monoclinic HfO2 (P21/c) alloyed with Ce at 6.25% of the metal sites, epitaxial constraint: polar phase (111), biaxial strain +3%, orientation of lowest energy for this phase, 1 SQS, Hf30Ce2O64 by r²SCAN+rVV10 -> mean Born effective charge of Ce 5.53 e, mean Born effective charge of Hf 5.18 e, mean Born effective charge of O -2.60 e
tetragonal (P42/nmc) Hf0.5Zr0.5O2 with Ce on 6.25% of the cation sites, clamped to the polar phase's (111) plane at 0% biaxial strain, in its own lowest orientation, one quasi-random Hf15Zr15Ce2O64 cell by r²SCAN+rVV10 -> mean Born effective charge of Ce 5.38 e, mean Born effective charge of Hf 5.35 e, mean Born effective charge of Zr 5.43 e, mean Born effective charge of O -2.69 e